First-principles data

| crystal | space group | case | method | remark | calculated electronic band gap [eV] | measured |
|---|---|---|---|---|---|---|
| PdNi4S8(001) surface | F-43m, #216 | film 4.7 angstroms in thickness | r2SCAN+rVV10 | doubtful: the gap is so narrow that the bands may be crossed or inverted | 0.13 | - |
| ZrHgS2 | C2/c, #15 | - | HISS | - | 0.00 | - |
| Y4CoNi2Ga | Pmm2 | - | HSE06 | - | 0.00 | - |
| ZrRhAg2 | I4/mmm, #139 | - | HSEsol | - | 0.00 | - |
| Au4Ag(110) surface | C2/m, #12 | film 3.4 angstroms in thickness | HSE06 | - | 0.00 | - |
| Y4Cu4O4Se3S | I4mm, #107 | - | PBEsol | - | 1.38 | - |
| Cd4ZnS4Se(010) surface | Imm2, #44 | film 6.1 angstroms in thickness | vdW-DF-C09 | - | 1.70 | - |
| CaV2O5 | Cmcm, #63 | - | r2SCAN+D3(BJ) | - | 1.22 | - |
| ScInSe2 | R-3m, #166 | - | HSE06 | - | 0.56 | - |
| Ba3Pd2Ge4(110) surface | C2/m, #12 | film 15.9 angstroms in thickness | HSE12s | - | 0.00 | - |
| moganite (SiO2) | - | - | HSE06 | - | 7.64 | SiO2 (amorphous): band gap = 8.8 eV (photoconductivity threshold taken as the gap) |
| InGa4P5 | R3m | (11-20) surface, 3.9 Å film | HSE06 | - | 2.53 | - |
| Fe4Pt3Pd | P-1 | - | PBEsol+DMFT | - | 0.00 | - |
| Sc2N(11-20) surface | P63mc, #186 | film 4.8 angstroms in thickness | HSE06 | - | 0.00 | - |
| rutile TiO2(110) surface | - | film 13.0 angstroms in thickness | PBEsol | - | 2.09 | bulk TiO2 (rutile, P42/mnm): band gap = 3.0 eV (bulk) |
| Sr3Co2O4Cl2 | - | (101) film, about 8 Å thick, with Mn for the outermost Co | PBEsol | - | 0.00 | - |
| Ga2AlB2As5 | Cm | (010) surface, 7.4 Å film | HISS | - | 1.76 | - |
| V2CS(11-20) surface | R-3m, #166 | film 7.6 angstroms in thickness | r²SCAN | - | 0.00 | - |
| CdZn3S2Se2(010) surface | Cm, #8 | film 7.9 angstroms in thickness | PBEsol | - | 1.95 | - |
| HfSn2Se6 | P-31m, #162 | - | HSE12s | - | 1.00 | - |
| SrCaSn | P-62m, #189 | - | r²SCAN | - | 0.17 | - |
| BaPt4Al4 | I4/m, #87 | - | BEEF-vdW | - | 0.00 | - |
| Mo2S2TeSe | Imm2, #44 | - | HSE06 | - | 0.00 | - |
| HfNiSi2(100) surface | P4/nmm, #129 | film 14.6 angstroms in thickness | r2SCAN+rVV10 | - | 0.00 | - |